DFT results

We ran RPBE on the Hᵢ–In_Ge pair in diamond-cubic germanium (at the measured lattice, charge 0, Cs symmetry, local vibrational mode: the 2nd highest of 3) (remark: the cell may be too small) and found that its ω_harm (64-site cell, 1 k-point) is 813 1/cm.
When the removal of one surface atom as GaCl3(g) on GaN(101̄0), initially unterminated, after 3.0 N/nm² were exchanged for 3 Cl each (in-plane supercell area: 0.99 nm2) is calculated with HSE06//r²SCAN+rVV10 (remark: not checked against measurements; a rebuilt layer, which a real surface needn't reach; an upper bound), the removal energy of the most easily removed site found, with surface species providing any ligands is 2.29 eV.
When an isolated system of one neutral aluminum atom and one neutral molybdenum atom (lowest electronic state found, relative to the separated-atom limit) is calculated with scalar-relativistic MP2 (remark: not checked against measurements), the potential energy of interaction with the atoms 0.25 Å apart is 6194.0 eV, the potential energy of interaction with the atoms 0.3 Å apart is 4038.0 eV, the potential energy of interaction with the atoms 0.35 Å apart is 2782.8 eV, the potential energy of interaction with the atoms 0.4 Å apart is 2003.6 eV, the potential energy of interaction with the atoms 0.45 Å apart is 1466.7 eV and the potential energy of interaction with the atoms 0.5 Å apart is 1070.9 eV.
We ran GGA-PBEsol on diffusion of interstitial C in wurtzite zinc monoxide (path: the lowest for long-range travel within one plane, charge +2) (remark: not checked against measurements) and found that its activation energy for migration is 1.02 eV.
We ran B3LYP-D4/C-PCM with no outer waters on [Co(C₂H₄NO₂)₂(H₂O)₂] in aqueous solution (octahedral, quartet, ligand bound by 2 amine N and 2 carboxyl O; ligand, in any protonation state: glycinate) and found that its Co–O coordination distance for the bound carboxyl group is 2.095 Å, its Co-N(amino) bond length is 2.141 Å, its length of the shortest Co–OH₂ bond is 2.188 Å and its largest Co–Ow bond distance is 2.198 Å.
We ran HSE06 on r²SCAN+rVV10 geometries on a freestanding ZrO₂ membrane with (100) faces and 6 cation layers, derived from the polar oIII polymorph (Pca2_1) (polar c axis, coverage of 1 NH₃ per 26 Å² on each face) (remark: not checked against measurements) and found that its surface formation energy (mean of both faces, relative to the crystal and free NH3 at 0 K) is 0.8 J m-2, its total energy referenced to the bulk monoclinic (P21/c) crystal and isolated NH₃ molecules at T = 0 K is 280.5 meV per cation, its energy of the parent bulk crystal relative to the bulk monoclinic (P21/c) phase is 62.7 meV per cation and its mean NH₃ uptake energy per molecule, relative to the adsorbate-free film (negative if downhill) is -0.899 eV.
We ran PBEsol on rescaled r²SCAN geometries on one additional H atom incorporated in an amorphous WN matrix (averaged over supercells, no ZPE correction) (remark: not checked against measurements; a learned potential made the glass) and found that its absorption energy per atom at the most stable site relative to H₂ gas is -0.44 eV.
When an In atom (bonded to 6 O; 2.65 Å from the defect) at an O vacancy (charge +2; the missing O was bonded to 2 In and 2 Zn; nearest metals Zn at 2.2 Å, Zn at 2.4 Å, In at 2.5 Å, In at 2.7 Å and Ga at 2.9 Å) in amorphous In-Ga-Zn-O (In:Ga:Zn = 2:1:1) is calculated with LAK on r²SCAN geometries (remark: such values missed their lab check, which had only other elements; a learned potential made the glass; includes a lasting rearrangement of the glass), the ¹¹⁵In quadrupolar coupling constant C_Q is 323 MHz.